Computed values

With r2SCAN molecular dynamics, we obtain for a recoiling Al atom in AlN in P63mc (wurtzite structure, bonded to 4 N, 192-atom cell at 0 K, kicked about 3° off [11-20], 33° from pointing at a bonded neighbour, on a line that passes 0.2 Å from the Al atom 3.1 Å ahead) a maximum kinetic energy of any atom other than the PKA at a recoil energy of 35.7 eV of 7.4 eV, a maximum kinetic energy of any atom other than the PKA at a recoil energy of 42.8 eV of 9.0 eV, a maximum kinetic energy of any atom other than the PKA at a recoil energy of 51.4 eV of 11.9 eV, a maximum kinetic energy of any atom other than the PKA at a recoil energy of 56.3 eV of 13.6 eV and a maximum kinetic energy of any atom other than the PKA at a recoil energy of 61.6 eV of 15.5 eV.
With PBEsol + Landauer transport, we obtain for Cl substituting for Al at the Σ3 (112)[1-10] symmetric tilt grain boundary in CsCl-type RuAl (solute concentration per unit boundary area: 4.59 nm⁻²) (remark: the same calculation in r2SCAN missed its lab check on pure metals' clean boundaries; may not be converged) an additional specific resistance due to the solute of 0.701 fΩ m², a RA of 1.32 fΩ m², a R̄ of 64.4 % and a Landauer conductance per unit area of 0.4868 ×10¹⁵ S/m².
With PBEsol on r2SCAN geometries, we obtain for 1/2[1-10](111) slip in ZnS in F-43m (in the shuffle set, under 3% compressive strain along the plane's normal, counting the work against that constant stress) (remark: not checked against measurements) an unstable stacking energy, atoms relaxed laterally as well as along the fault normal of 752 mJ/m².
Calculations on oxygen vacancy in amorphous indium–gallium–zinc oxide (In:Ga:Zn atomic ratio 3:1:1) (31 sampled sites that can trap electrons, Fermi level at the conduction band minimum) with DD-PBE0 (remark: a learned potential made the glass; not checked against measurements) yield a fraction of sites where charge state 0 has the lowest formation energy of 61 % and a fraction of sites where charge state +2 has the lowest formation energy of 39 %.
With HSE06 on r2SCAN geometries, we obtain for a Ga atom (bonded to 4 O; 3.96 Å from the defect) at an O vacancy (charge 0; the missing O was bonded to 2 In and 1 Ga; nearest metals Ga at 1.4 Å, In at 1.7 Å, In at 2.3 Å, Ga at 3.3 Å and Zn at 3.8 Å) in low-density amorphous InGaZnO4 (4.75 g/cm³) (remark: such values missed their lab check; a learned potential made the glass) a ⁷¹Ga quadrupolar coupling constant C_Q of 13.0 MHz.
With r2SCAN on r2SCAN+rVV10 geometries, we obtain for a surface O atom (bonded to Si, and to Si of the adsorbate; 0.4 Å below the adsorbate-free surface's top heavy atom) beside the adsorbed product of the step O-H* + Si(nPr)Cl3 → O-SiCl3* + C3H8 on amorphous SiO2 with a surface OH density of 4.1 nm⁻² (coverage 0.69 per nm²) (remark: one small patch, and a learned potential made the glass; the surface is metastable, as it has a lower form; the product may have lower forms) a Q_Bader of O (ground state) of -1.62 e and a net Bader charge of the core-ionized oxygen atom, core-hole charge included of -0.90 e.
Calculations on dissociative electron attachment to gas-phase PtOBr2 yielding PtBr2⁻ + O with r2SCAN-D4//ωB97X-D3(BJ) (remark: not checked against measurements; a ground state's spin is unsure) yield a 0 K thermochemical limit for the reaction of -0.25 eV.
With PBE0-D3(BJ)//ωB97X-D3(BJ), we obtain for the gas-phase adduct of PtCl2(CO) with NH3 preceding oxidative addition to form PtH(NH2)Cl2(CO) (singlet) (remark: not checked against measurements) a H − H(separated reactants) at 298 K of -200.3 kJ mol⁻¹.
Calculations on the reaction Si-N + H2 → Si-H + H-N of one molecule with one Si-N bond in amorphous Si3N4 network (at one 1.75 Å bond picked as typical, with the attacked Si bonded to 4 N, and the leaving N to 3 Si at angles of 113° and 123° to the bond) with r2SCAN on r2SCAN+rVV10 geometries (remark: not checked against measurements; a learned potential made the glass) yield an E(pre-reaction complex) − E(empty glass) − E(free molecule) of 1.07 eV.
With harmonic transition-state theory on optB88-vdW//rev-vdW-DF2, we obtain for CH3NH(ads) → CH3(ads) + NH(ads) on Al3Ta(110) with Al termination (remark: the same calculation in rev-vdW-DF2 missed its lab check on barriers; the program warned about an electronic state) a 200 °C forward rate constant, log10(k/s⁻¹) of -5.5, a 300 °C forward rate constant, log10(k/s⁻¹) of -2.0, a 400 °C forward rate constant, log10(k/s⁻¹) of 0.5 and a common logarithm of the rate constant of the back reaction in s⁻¹ per site, at 300 °C and unit coverages of -7.2.
Calculations on the reaction NHNH* → NHN* + H* on Ru(0001) with r2SCAN+rVV10//rev-vdW-DF2 (remark: the same calculation in rev-vdW-DF2 missed its lab check) yield an activation energy from the adsorbed reactant of 1.08 eV and an ETS relative to the gas-phase reactant of -1.79 eV.
Calculations on an N vacancy near the interface of Si3N4 on Si(001) (0.5 Å into the Si from interface 2, at a site bonded to 3 Si, Fermi level at the VBM of Si, against N2 molecules) with HSE06 hybrid DFT (remark: one site in one model; not converged with the cell's size; not checked against measurements) yield a ΔHf (q = -1) of 3.87 eV.
Calculations on the point defect H_N in zinc-blende BN (charge -2, H relaxed off the site, like an interstitial beside a vacancy, no free-carrier scattering, 1e20 defects/cm³) with HSE06 (partly with r2SCAN force constants) + T-matrix and Boltzmann transport (remark: the same calculation in r2SCAN missed its lab check on dopants that give free carriers; the defect's scattering is probably a little low; from a small supercell, whose images affect the defect strongly) yield a lattice thermal conductivity at room temperature with defect scattering from force-constant changes only of 345 W m-1 K-1.
With r2SCAN+rVV10, we obtain for lone Ru adatom on a suspended 1T-PtSe2 sheet, one layer thick, with a single Pt vacancy (where it lands from below) a Bader partial charge of ruthenium of 0.50 e, a Hirshfeld spin moment of Ru of 0.58 μB, a total spin moment M_tot of 0 μB and a closest Ru–Se distance of 2.40 Å.
With r2SCAN meta-GGA, we obtain for Hf-doped β-Ga2O3 (C2/m, 4.17% of Ga sites substituted, 1.6×10²¹ cm⁻³) (periodic array of neutral dopants, site beside 6 O, at the undoped r2SCAN lattice, site symmetry m, no spin-orbit coupling) (remark: not checked against measurements) an electron Fermi energy (EF − Ec) with the donors replaced by host atoms and their electrons compensated by jellium of 1.364 eV.
With LAK on r2SCAN geometries, we obtain for a Ga atom (neighbours O at 1.82, 1.83 and 1.83 Å; H at 1.54 Å; nearest metal Ga at 2.87 Å; 1.54 Å from the defect) at an O vacancy holding two H (charge 0; as two H on metals; the missing O was bonded to 1 In and 2 Ga; nearest metals Ga at 1.9 Å, Ga at 2.0 Å, In at 2.3 Å, In at 3.2 Å and Ga at 3.2 Å) in amorphous In-Ga oxide (In:Ga = 3:1) (remark: such values missed their lab check; a learned potential made the glass) a ⁷¹Ga quadrupolar coupling constant C_Q of -12.2 MHz and an asymmetry ηQ of the quadrupole coupling tensor of 0.23.